Relaxed structures from a DFT study of these cases:
- an O vacancy with added F near the interface of Al2O3 on 4H-SiC(0001)
- an O vacancy near the interface of Al2O3 on 4H-SiC(0001)

They can include metastable forms and reference structures, such as a clean host or a free molecule. Learned potentials proposed many of the starting structures, and made any amorphous part.

A periodic cell (Al50C75FH4O81Si75, charge -1), relaxed in r2SCAN:
286
Lattice="11.0974 0 0 -0.4268 11.0892 0 0.2194 0.2714 24.2736" pbc="T T T"
C 8.17 0.78 0.134
C 10.331 3.073 0.217
C 7.322 3.742 0.213
C 4.307 4.459 0.194
C 6.488 6.66 0.231
C 0.431 8.197 0.179
C 5.58 9.624 0.203
C 0.065 0.099 0.251
C 5.191 1.514 0.347
C 2.259 2.341 0.34
C 3.433 7.532 0.288
C 8.673 8.917 0.267
C 2.598 10.491 0.267
C 1.301 5.228 0.357
C 9.461 5.976 0.422
Si 6.487 0.255 0.827
Si 0.487 1.843 0.844
Si 8.612 2.512 0.786
Si 4.746 6.201 0.777
Si 1.702 7.012 0.844
Si 6.892 8.404 0.799
Si 0.877 9.899 0.839
Si 9.009 10.684 0.849
Si 5.62 3.275 0.854
Si 7.734 5.446 0.901
Si 3.918 9.219 0.916
Si 3.498 1.075 0.988
Si 2.654 4.057 0.982
Si 10.711 4.735 1.037
Si 9.914 7.698 0.977
C 6.474 0.294 2.743
C 8.604 2.52 2.724
C 4.739 6.233 2.716
C 6.908 8.439 2.722
C 3.48 1.059 2.832
C 0.505 1.805 2.756
C 5.609 3.272 2.761
C 2.624 4.026 2.838
C 7.735 5.471 2.79
C 1.753 6.967 2.762
C 9.884 7.705 2.836
C 3.891 9.21 2.79
C 0.916 9.925 2.75
C 9.031 10.669 2.751
C 10.722 4.74 2.873
Si 1.76 0.557 3.406
Si 9.88 1.306 3.383
Si 6.897 2.029 3.372
Si 3.915 2.792 3.435
Si 0.917 3.511 3.448
Si 9.001 4.234 3.428
Si 6.021 5 3.393
Si 3.048 5.761 3.41
Si 8.163 7.204 3.407
Si 5.187 7.952 3.367
Si 2.185 8.693 3.402
Si 10.305 9.441 3.406
Si 7.324 10.162 3.382
Si 4.346 10.912 3.424
Si 0.064 6.477 3.451
C 1.759 0.555 5.3
C 9.873 1.304 5.289
C 6.883 2.033 5.282
C 3.902 2.781 5.32
C 0.914 3.511 5.329
C 9.008 4.247 5.317
C 6.02 5 5.294
C 3.044 5.745 5.308
C 0.059 6.473 5.331
C 8.159 7.211 5.302
C 5.178 7.951 5.278
C 2.187 8.689 5.301
C 10.301 9.44 5.298
C 7.313 10.164 5.284
C 4.327 10.909 5.309
Si 6.461 0.307 5.92
Si 3.468 1.051 5.928
Si 0.482 1.785 5.934
Si 8.582 2.525 5.929
Si 5.612 3.273 5.926
Si 2.621 4.015 5.94
Si 10.721 4.743 5.943
Si 7.729 5.487 5.929
Si 4.75 6.232 5.931
Si 1.765 6.967 5.945
Si 9.868 7.712 5.926
Si 6.879 8.444 5.924
Si 3.898 9.181 5.926
Si 0.909 9.92 5.929
Si 9.016 10.667 5.917
C 6.446 0.304 7.805
C 3.463 1.05 7.811
C 0.48 1.783 7.818
C 8.571 2.526 7.82
C 5.608 3.276 7.814
C 2.616 4.01 7.827
C 10.718 4.742 7.826
C 7.733 5.491 7.813
C 4.747 6.229 7.823
C 1.761 6.957 7.83
C 9.864 7.713 7.804
C 6.871 8.443 7.814
C 3.89 9.181 7.822
C 0.908 9.911 7.813
C 9.009 10.667 7.803
Si 8.142 0.795 8.444
Si 5.175 1.548 8.434
Si 10.283 3.009 8.44
Si 9.438 5.992 8.448
Si 8.578 8.94 8.443
Si 10.723 11.139 8.438
Si 2.19 2.284 8.451
Si 7.305 3.782 8.47
Si 4.326 4.502 8.457
Si 1.329 5.231 8.466
Si 6.457 6.716 8.465
Si 3.465 7.457 8.466
Si 0.473 8.183 8.452
Si 5.596 9.672 8.469
Si 2.609 10.417 8.454
C 8.117 0.789 10.337
C 5.166 1.557 10.303
C 10.265 2.994 10.319
C 9.448 6.006 10.318
C 0.477 8.168 10.342
C 8.571 8.946 10.319
C 10.724 11.124 10.322
C 2.191 2.287 10.359
C 7.303 3.799 10.392
C 4.319 4.495 10.357
C 1.322 5.212 10.371
C 6.46 6.711 10.35
C 3.453 7.453 10.364
C 5.583 9.668 10.379
C 2.603 10.424 10.353
Si 0.468 1.77 10.908
Si 8.548 2.51 10.905
Si 8.994 10.664 10.921
Si 6.401 0.312 10.989
Si 3.476 1.063 10.956
Si 5.596 3.265 10.973
Si 2.614 4.009 10.969
Si 10.681 4.733 10.951
Si 7.777 5.545 11.042
Si 4.757 6.228 10.964
Si 1.745 6.928 10.976
Si 9.853 7.728 10.964
Si 6.872 8.432 11.005
Si 3.874 9.178 10.978
Si 0.902 9.885 10.955
H 0.49 1.732 12.383
O 10.556 4.666 12.531
H 4.729 6.203 12.455
O 6.188 0.406 12.623
O 3.594 1.131 12.624
O 8.425 2.443 12.56
O 5.546 3.157 12.642
O 2.738 4.014 12.648
O 1.82 6.884 12.634
O 9.748 7.898 12.613
O 6.917 8.298 12.6
O 3.757 9.283 12.624
O 0.882 9.68 12.596
O 9.073 10.746 12.553
O 7.994 5.704 12.672
Al 4.258 10.87 13.526
Al 3.866 2.808 13.65
Al 8.114 7.44 13.568
Al 6.875 2.321 13.729
Al 9.308 4.134 13.663
Al 2.006 8.498 13.685
Al 10.197 9.434 13.705
Al 9.568 1.059 13.766
Al 2.545 5.422 13.954
O 10.297 2.651 14.154
O 10.526 11.148 14.387
O 7.955 1.018 14.598
O 7.687 3.759 14.571
O 8.72 8.908 14.617
O 2.711 10.19 14.601
O 5.022 1.813 14.67
O 2.893 7.098 14.715
O 2.066 1.797 14.783
O 3.863 4.331 14.784
O 0.471 8.715 14.773
O 1.207 4.613 14.946
Al 1.136 11.149 14.87
O 9.685 5.296 15.025
Al 0.685 2.863 15.062
O 5.212 10.342 15.076
O 7.558 6.845 15.222
Al 7.825 5.142 15.709
Al 6.663 11.163 15.762
Al 0.064 5.573 15.931
Al 3.869 9.605 16.045
Al 8.144 8.383 16.218
Al 4.718 1.444 16.377
Al 4.373 4.387 16.482
Al 2.865 7.189 16.476
O 10.99 2.395 16.63
O 1.001 6.899 16.648
Al 0.402 8.648 16.615
O 0.623 10.702 16.59
O 6.184 4.394 16.709
O 4.554 8.003 16.811
O 2.334 8.902 16.835
O 6.419 1.397 16.865
O 7.359 10.002 16.884
O 3.554 11.083 17.014
O 9.714 8.451 17.126
O 3.226 5.585 17.244
O 4.075 2.802 17.302
O 8.735 4.997 17.291
Al 0.266 0.959 17.595
Al 6.874 2.979 17.65
O 0.163 4.809 17.57
Al 10.009 3.546 17.734
O 7.301 7.429 17.709
Al 1.984 10.509 17.829
O 8.534 2.571 18.05
Al 5.644 7.783 18.191
O 1.923 1.145 18.273
Al 1.735 5.275 18.299
Al 8.615 6.408 18.343
O 9.633 11.195 18.487
O 0.572 9.064 18.606
Al 7.139 10.317 18.663
Al 3.264 2.21 18.876
O 5.56 9.472 18.89
O 2.184 3.712 18.973
Al 9.887 9.006 18.956
O 10.623 2.624 19.228
O 6.227 3.469 19.325
O 2.712 10.014 19.34
Al 9.184 1.431 19.392
O 9.809 7.178 19.382
O 7.408 0.8 19.547
O 4.781 1.18 19.473
O 5.372 6.453 19.498
O 8.165 9.261 19.589
O 1.661 6.475 19.661
Al 4.335 10.492 19.658
O 8.136 5.474 19.779
Al 1.776 8.44 19.82
Al 6.474 5.102 19.952
Al 1.091 2.759 20.081
Al 6.096 2.033 20.409
F 0.773 0.825 20.476
O 2.664 2.057 20.627
O 3.36 8.136 20.622
Al 9.44 6.239 20.905
Al 4.423 6.894 21.009
O 10.138 9.463 20.963
O 9.492 0.991 21.205
O 0.694 4.097 21.194
Al 1.527 5.735 21.366
Al 8.421 9.096 21.384
O 4.502 10.329 21.434
O 1.341 9.097 21.524
O 3.46 5.466 21.582
Al 10.474 11.101 21.56
O 11.027 6.772 21.716
O 8.284 7.332 21.73
O 7.35 2.34 21.767
O 4.845 2.657 21.752
O 6.45 5.123 21.796
O 5.73 7.843 21.84
O 9.271 4.674 22.021
Al 2.996 9.377 22.029
O 7.208 10.287 21.988
Al 3.417 1.536 22.078
Al 8.205 0.881 22.405
Al 7.691 3.937 22.515
Al -0.027 8.438 22.482
Al 5.686 9.545 22.516
Al 4.088 4.105 22.608
Al 6.87 6.749 22.579
Al 10.869 4.177 22.717
O 2.812 11.02 23.024
O 0.401 0.436 23.09
O 3.588 8.148 23.145
O 9.345 9.169 23.12
O 2.768 2.804 23.16
O 1.255 5.233 23.205
H 5.43 1.798 23.527
H 9.724 6.278 23.608

A periodic cell (Al50C75FH4O81Si75, charge -1), relaxed in r2SCAN:
286
Lattice="11.0974 0 0 -0.4268 11.0892 0 0.2194 0.2714 24.2736" pbc="T T T"
C 0.047 0.046 0.111
C 8.169 0.783 0.11
C 10.311 3.065 0.205
C 7.3 3.737 0.23
C 4.275 4.433 0.192
C 6.476 6.645 0.231
C 3.419 7.508 0.243
C 0.414 8.182 0.182
C 5.576 9.62 0.172
C 5.168 1.507 0.316
C 8.646 8.883 0.269
C 2.579 10.466 0.251
C 2.211 2.328 0.357
C 1.283 5.216 0.373
C 9.446 5.96 0.425
Si 6.479 0.253 0.793
Si 0.448 1.798 0.791
Si 8.594 2.503 0.782
Si 5.597 3.259 0.849
Si 4.728 6.184 0.76
Si 1.688 7.005 0.836
Si 6.873 8.39 0.8
Si 0.854 9.881 0.812
Si 9.004 10.663 0.8
Si 7.719 5.437 0.907
Si 3.911 9.2 0.876
Si 3.48 1.058 0.966
Si 2.628 4.04 1
Si 10.693 4.721 1.042
Si 9.9 7.683 0.98
C 6.462 0.284 2.719
C 0.479 1.769 2.721
C 8.591 2.506 2.719
C 4.723 6.216 2.705
C 6.889 8.425 2.72
C 0.898 9.914 2.731
C 9.02 10.651 2.721
C 3.464 1.043 2.814
C 5.592 3.256 2.755
C 2.608 4.008 2.845
C 7.722 5.459 2.793
C 1.741 6.953 2.756
C 9.872 7.688 2.838
C 3.878 9.192 2.76
C 10.707 4.722 2.874
Si 1.744 0.538 3.389
Si 9.863 1.282 3.368
Si 6.884 2.014 3.362
Si 3.902 2.772 3.43
Si 0.898 3.483 3.433
Si 8.986 4.219 3.427
Si 6.006 4.985 3.387
Si 3.034 5.747 3.407
Si 0.053 6.462 3.449
Si 8.15 7.193 3.405
Si 5.17 7.938 3.357
Si 2.172 8.681 3.385
Si 10.292 9.428 3.396
Si 7.312 10.15 3.362
Si 4.335 10.896 3.402
C 1.752 0.541 5.288
C 9.865 1.287 5.279
C 6.875 2.018 5.274
C 3.894 2.763 5.315
C 0.903 3.489 5.317
C 8.998 4.232 5.315
C 6.01 4.987 5.289
C 3.035 5.73 5.304
C 0.052 6.458 5.329
C 8.15 7.2 5.3
C 5.166 7.939 5.272
C 2.179 8.677 5.29
C 10.293 9.428 5.293
C 7.306 10.152 5.272
C 4.32 10.894 5.295
Si 6.455 0.292 5.914
Si 3.461 1.034 5.922
Si 0.474 1.767 5.928
Si 8.575 2.507 5.922
Si 5.605 3.258 5.92
Si 2.611 3.998 5.931
Si 10.714 4.727 5.937
Si 7.721 5.476 5.923
Si 4.741 6.221 5.926
Si 1.758 6.955 5.94
Si 9.861 7.7 5.923
Si 6.871 8.433 5.918
Si 3.888 9.169 5.921
Si 0.903 9.907 5.924
Si 9.008 10.653 5.913
C 6.443 0.289 7.805
C 3.46 1.037 7.81
C 0.48 1.767 7.815
C 8.57 2.509 7.813
C 5.608 3.263 7.809
C 2.613 3.996 7.82
C 10.717 4.728 7.821
C 7.732 5.482 7.805
C 4.744 6.221 7.819
C 1.759 6.946 7.826
C 9.862 7.702 7.802
C 6.867 8.434 7.81
C 3.883 9.171 7.823
C 0.907 9.899 7.814
C 9.005 10.655 7.804
Si 8.138 0.782 8.45
Si 5.173 1.534 8.433
Si 10.282 2.993 8.435
Si 4.324 4.492 8.444
Si 9.439 5.98 8.443
Si 8.576 8.929 8.444
Si 10.722 11.126 8.44
Si 2.19 2.271 8.451
Si 7.312 3.771 8.456
Si 1.329 5.22 8.461
Si 6.457 6.706 8.46
Si 3.461 7.447 8.467
Si 0.473 8.172 8.452
Si 5.59 9.657 8.471
Si 2.606 10.409 8.465
C 5.171 1.549 10.307
C 10.27 2.978 10.313
C 4.326 4.487 10.34
C 9.457 5.995 10.314
C 6.465 6.703 10.345
C 0.482 8.156 10.343
C 8.573 8.936 10.325
C 10.727 11.112 10.325
C 8.115 0.776 10.353
C 2.195 2.28 10.364
C 7.323 3.793 10.368
C 1.329 5.203 10.366
C 3.451 7.443 10.371
C 5.577 9.649 10.384
C 2.603 10.424 10.38
Si 0.472 1.759 10.914
Si 8.555 2.502 10.909
Si 5.624 3.267 10.925
Si 10.69 4.718 10.94
Si 9 10.653 10.93
Si 6.394 0.29 11.003
Si 3.483 1.071 10.986
Si 2.622 4.003 10.962
Si 7.785 5.539 11.038
Si 4.764 6.218 10.958
Si 1.745 6.916 10.988
Si 9.859 7.715 10.965
Si 6.875 8.421 11.012
Si 3.867 9.165 10.992
Si 0.897 9.87 10.972
H 0.498 1.719 12.389
H 4.743 6.189 12.447
O 10.591 4.636 12.52
O 6.149 0.339 12.629
O 8.447 2.465 12.569
O 5.625 3.208 12.595
O 2.775 4.025 12.642
O 9.763 7.882 12.615
O 6.928 8.292 12.61
O 3.72 9.266 12.65
O 0.86 9.643 12.611
O 9.106 10.739 12.564
O 3.623 1.184 12.667
O 7.998 5.707 12.663
O 1.818 6.867 12.651
Al 4.206 10.841 13.527
Al 4.047 2.949 13.575
Al 8.138 7.429 13.57
Al 9.371 4.083 13.663
Al 2.01 8.507 13.726
Al 10.219 9.419 13.719
Al 9.594 1.024 13.794
Al 6.915 2.366 13.776
Al 2.515 5.427 13.963
O 10.337 2.606 14.176
O 10.508 11.106 14.468
O 7.968 1.007 14.593
O 7.753 3.767 14.598
O 8.755 8.877 14.63
O 5.171 2.022 14.664
O 3.941 4.439 14.727
O 2.867 7.089 14.745
O 2.671 10.192 14.661
O 0.481 8.748 14.836
O 2.021 1.7 15.03
O 1.245 4.529 15.005
O 9.765 5.26 14.993
Al 1.083 11.092 15.078
Al 0.668 2.78 15.183
O 7.61 6.829 15.235
O 5.088 10.549 15.166
Al 7.948 5.153 15.713
Al 6.686 11.16 15.773
Al 0.095 5.477 16.006
Al 8.16 8.37 16.237
Al 3.746 9.718 16.213
Al 4.804 1.376 16.271
Al 4.496 4.482 16.395
Al 2.872 7.213 16.505
O 10.821 2.317 16.715
O 6.285 4.482 16.744
O 0.996 6.828 16.673
Al 0.413 8.553 16.66
O 7.268 9.889 16.807
O 0.462 10.747 16.802
O 6.487 1.419 16.898
O 4.52 8.071 16.887
O 2.265 8.895 16.871
O 4.224 2.864 17.156
O 9.728 8.485 17.2
O 3.576 11.191 17.162
O 8.981 5.12 17.251
O 3.292 5.57 17.265
O 0.367 4.644 17.647
Al 10.807 0.8 17.686
Al 6.755 3.019 17.72
O 7.3 7.413 17.737
Al 10.005 3.59 17.807
O 9.161 0.451 18.159
F 2.13 1.35 18.244
Al 5.668 7.882 18.239
O 8.391 2.936 18.314
Al 1.418 10.524 18.319
Al 1.885 5.215 18.378
Al 8.575 6.387 18.381
Al 7.287 10.463 18.608
Al 3.499 2.329 18.651
O 0.626 8.803 18.657
O 5.635 9.586 18.89
Al 9.96 8.829 19.087
O 2.404 3.631 19.213
O -0.078 11.13 19.246
O 10.591 2.593 19.251
O 5.987 3.496 19.375
O 9.822 7.062 19.41
Al 8.912 1.648 19.485
O 5.377 6.5 19.537
O 2.619 10.097 19.471
O 4.569 1.25 19.563
O 8.266 9.333 19.585
Al 4.305 10.53 19.587
O 7.201 0.916 19.687
O 1.736 6.419 19.711
O 8.084 5.414 19.771
Al 1.865 8.317 19.848
Al 6.41 5.116 19.972
Al 1.009 2.872 20.091
Al 5.94 2.045 20.498
O 3.497 8.183 20.509
Al 9.414 6.199 20.94
O 1.628 1.467 21.007
O 10.217 9.449 21.006
O 9.592 1.085 21.119
Al 4.448 6.918 21.076
Al 10.782 11.264 21.123
O 0.649 4.197 21.171
Al 1.492 5.808 21.445
Al 8.488 9.136 21.407
O 4.53 10.366 21.402
O 1.419 8.935 21.519
O 3.43 5.508 21.63
O 4.491 2.608 21.653
O 8.249 7.336 21.651
O 7.255 2.365 21.82
O 6.409 5.145 21.818
O 10.99 6.78 21.751
O 5.747 7.902 21.875
O 9.231 4.656 22.027
Al 3.052 9.373 21.978
O 7.286 10.345 21.973
Al 3.047 1.482 22.088
Al 8.304 0.921 22.361
Al 7.639 3.961 22.546
Al -0.047 8.524 22.485
Al 5.75 9.627 22.465
Al 3.969 4.098 22.629
Al 6.878 6.786 22.579
Al 10.838 4.2 22.726
O -0.134 11.242 22.934
O 2.752 10.983 23.001
O 3.541 8.075 23.087
O 9.284 9.018 23.14
O 2.638 2.834 23.17
O 1.238 5.225 23.222
H 5.369 1.781 23.496
H 9.719 6.287 23.612

A periodic cell (Al50C75FH4O81Si75, charge -1), relaxed in r2SCAN:
286
Lattice="11.0974 0 0 -0.4268 11.0892 0 0.2194 0.2714 24.2736" pbc="T T T"
C 8.168 0.771 0.114
C 0.043 0.039 0.19
C 10.315 3.051 0.201
C 7.303 3.727 0.22
C 4.279 4.426 0.189
C 6.473 6.638 0.233
C 0.415 8.18 0.185
C 5.574 9.61 0.182
C 5.168 1.499 0.319
C 3.414 7.499 0.263
C 8.639 8.874 0.287
C 2.579 10.46 0.281
C 2.218 2.321 0.366
C 1.282 5.205 0.358
C 9.447 5.953 0.422
Si 6.479 0.245 0.798
Si 0.453 1.797 0.814
Si 8.596 2.494 0.779
Si 5.6 3.253 0.846
Si 4.728 6.175 0.765
Si 1.683 6.994 0.839
Si 6.87 8.38 0.812
Si 0.858 9.87 0.846
Si 8.993 10.652 0.83
Si 7.72 5.429 0.901
Si 3.91 9.19 0.893
Si 3.484 1.053 0.981
Si 2.631 4.036 0.996
Si 10.694 4.712 1.031
Si 9.899 7.675 0.983
C 6.462 0.278 2.723
C 0.484 1.767 2.735
C 8.594 2.5 2.717
C 4.725 6.21 2.708
C 6.888 8.418 2.728
C 9.016 10.643 2.74
C 3.468 1.039 2.825
C 5.596 3.251 2.753
C 2.61 4.005 2.842
C 7.724 5.453 2.789
C 1.741 6.945 2.759
C 9.875 7.681 2.841
C 3.88 9.185 2.772
C 0.902 9.905 2.752
C 10.71 4.715 2.867
Si 1.747 0.534 3.399
Si 9.865 1.278 3.374
Si 6.887 2.009 3.361
Si 3.906 2.77 3.431
Si 0.901 3.481 3.436
Si 8.99 4.214 3.423
Si 6.01 4.98 3.385
Si 3.036 5.741 3.408
Si 0.054 6.454 3.45
Si 8.152 7.186 3.405
Si 5.172 7.93 3.364
Si 2.175 8.672 3.394
Si 10.293 9.419 3.405
Si 7.31 10.143 3.372
Si 4.337 10.891 3.408
C 1.756 0.539 5.294
C 9.87 1.285 5.282
C 6.88 2.015 5.272
C 3.899 2.762 5.314
C 0.908 3.488 5.319
C 9.004 4.229 5.312
C 6.016 4.983 5.286
C 3.04 5.727 5.304
C 0.056 6.453 5.329
C 8.155 7.196 5.298
C 5.17 7.935 5.274
C 2.183 8.672 5.295
C 10.297 9.423 5.297
C 7.308 10.148 5.276
C 4.324 10.891 5.298
Si 6.458 0.29 5.912
Si 3.466 1.033 5.922
Si 0.478 1.765 5.929
Si 8.58 2.506 5.92
Si 5.611 3.256 5.917
Si 2.616 3.996 5.931
Si 10.719 4.724 5.937
Si 7.726 5.472 5.92
Si 4.746 6.217 5.925
Si 1.762 6.95 5.94
Si 9.866 7.695 5.923
Si 6.876 8.428 5.917
Si 3.893 9.165 5.922
Si 0.907 9.903 5.926
Si 9.012 10.65 5.913
C 6.449 0.289 7.799
C 3.467 1.037 7.807
C 0.486 1.768 7.814
C 8.578 2.51 7.809
C 5.615 3.263 7.804
C 2.619 3.996 7.818
C 10.724 4.727 7.821
C 7.739 5.48 7.802
C 4.75 6.219 7.815
C 1.764 6.944 7.825
C 9.869 7.7 7.801
C 6.875 8.431 7.806
C 3.89 9.169 7.82
C 0.913 9.898 7.813
C 9.011 10.653 7.8
Si 8.145 0.782 8.44
Si 5.18 1.534 8.425
Si 2.196 2.271 8.448
Si 10.289 2.993 8.434
Si 4.331 4.491 8.44
Si 9.445 5.98 8.441
Si 8.583 8.927 8.44
Si 10.728 11.126 8.437
Si 7.319 3.771 8.451
Si 1.336 5.22 8.459
Si 6.463 6.704 8.456
Si 3.468 7.445 8.461
Si 0.479 8.171 8.451
Si 5.599 9.656 8.462
Si 2.613 10.409 8.459
C 8.124 0.778 10.336
C 5.181 1.552 10.297
C 10.279 2.982 10.314
C 4.334 4.488 10.335
C 9.465 5.998 10.31
C 6.472 6.703 10.34
C 0.49 8.16 10.342
C 8.581 8.936 10.318
C 10.734 11.114 10.321
C 2.203 2.282 10.36
C 7.333 3.795 10.363
C 1.338 5.207 10.364
C 3.46 7.443 10.363
C 5.59 9.652 10.368
C 2.613 10.426 10.368
Si 0.481 1.759 10.911
Si 8.563 2.501 10.9
Si 5.633 3.269 10.915
Si 10.699 4.724 10.936
Si 9.004 10.654 10.918
Si 6.407 0.293 10.984
Si 3.494 1.073 10.973
Si 2.631 4.006 10.957
Si 7.794 5.541 11.032
Si 4.771 6.219 10.952
Si 1.755 6.92 10.985
Si 9.867 7.72 10.964
Si 6.882 8.422 11.002
Si 3.881 9.166 10.971
Si 0.908 9.876 10.963
H 0.508 1.714 12.385
H 4.748 6.191 12.442
O 10.605 4.666 12.518
O 6.171 0.346 12.609
O 3.643 1.185 12.649
O 8.45 2.446 12.557
O 5.635 3.217 12.585
O 2.787 4.032 12.637
O 1.829 6.879 12.649
O 9.77 7.893 12.614
O 6.929 8.292 12.6
O 3.753 9.266 12.623
O 0.877 9.661 12.603
O 9.087 10.74 12.55
O 8.009 5.712 12.657
Al 4.233 10.846 13.491
Al 4.057 2.955 13.559
Al 8.134 7.426 13.563
Al 9.4 4.117 13.672
Al 2.021 8.523 13.711
Al 10.187 9.44 13.713
Al 9.583 1.055 13.769
Al 6.93 2.379 13.759
Al 2.534 5.439 13.962
O 10.35 2.629 14.142
O 10.464 11.12 14.445
O 7.969 1.033 14.589
O 5.182 2.015 14.639
O 7.77 3.781 14.579
O 8.742 8.868 14.624
O 2.718 10.166 14.616
O 3.953 4.44 14.726
O 2.881 7.117 14.742
O 0.504 8.857 14.846
O 2.004 1.642 14.969
O 1.268 4.542 15
O 9.784 5.287 15.008
Al 1.04 11.024 15.009
Al 0.691 2.773 15.146
O 5.149 10.52 15.125
O 7.594 6.821 15.223
Al 7.944 5.151 15.707
Al 6.713 11.173 15.769
Al 0.13 5.507 16.006
Al 3.839 9.659 16.083
Al 4.806 1.43 16.248
Al 8.152 8.354 16.229
Al 4.48 4.471 16.411
Al 2.851 7.223 16.506
O 1 6.901 16.629
O 10.871 2.375 16.671
O 6.275 4.447 16.744
Al 0.388 8.637 16.711
O 7.307 9.913 16.814
O 0.487 10.7 16.791
O 6.475 1.419 16.896
O 4.54 8.067 16.854
O 2.313 8.958 16.87
O 3.518 11.183 17.006
O 4.16 2.848 17.138
O 8.943 5.079 17.249
O 9.697 8.419 17.188
O 3.28 5.584 17.263
Al 6.808 3.013 17.734
O 0.365 4.706 17.668
O 7.288 7.392 17.724
Al 11.15 0.977 17.821
Al 10.039 3.584 17.767
Al 1.969 10.643 17.843
O 9.406 0.384 18.218
Al 5.672 7.885 18.234
O 1.927 1.297 18.273
O 8.456 2.886 18.31
Al 1.905 5.214 18.419
Al 8.557 6.353 18.373
Al 3.356 2.236 18.588
O 0.566 8.825 18.646
Al 7.382 10.459 18.595
O 5.662 9.582 18.887
Al 9.937 8.75 19.057
O 10.695 2.493 19.18
O 2.445 3.65 19.239
O 2.689 10.06 19.318
O 6.03 3.484 19.364
O 9.816 7.003 19.406
O 4.583 1.217 19.487
Al 8.998 1.594 19.465
O 5.351 6.509 19.538
F -0.104 11.11 19.507
O 7.266 0.894 19.642
O 8.265 9.272 19.587
Al 4.35 10.493 19.647
O 1.752 6.452 19.709
O 8.055 5.403 19.774
Al 1.834 8.442 19.816
Al 6.383 5.113 19.973
Al 1.081 2.813 20.076
Al 5.941 2.028 20.449
O 3.443 8.213 20.569
Al 9.409 6.179 20.945
O 10.183 9.45 21.049
O 1.609 1.438 21.098
O 0.649 4.166 21.139
Al 4.412 6.932 21.069
O 9.619 1.109 21.163
Al 10.784 11.247 21.293
Al 1.487 5.799 21.416
Al 8.473 9.109 21.416
O 4.518 10.375 21.439
O 1.387 9.087 21.503
O 4.488 2.583 21.63
O 3.431 5.502 21.627
O 11.003 6.795 21.74
O 8.238 7.31 21.66
O 7.236 2.341 21.808
O 6.394 5.125 21.821
O 5.726 7.895 21.881
O 9.239 4.634 22.019
Al 3.03 9.373 22.031
O 7.278 10.338 21.963
Al 3.064 1.472 22.114
Al 8.294 0.917 22.362
Al 7.636 3.939 22.53
Al -0.05 8.528 22.483
Al 5.75 9.618 22.482
Al 3.984 4.091 22.616
Al 6.857 6.769 22.579
Al 10.852 4.159 22.706
O 2.755 10.982 23.041
O -0.154 11.223 23.031
O 3.512 8.06 23.109
O 2.661 2.832 23.183
O 1.231 5.209 23.204
O 9.262 8.999 23.161
H 5.369 1.77 23.498
H 9.723 6.28 23.608
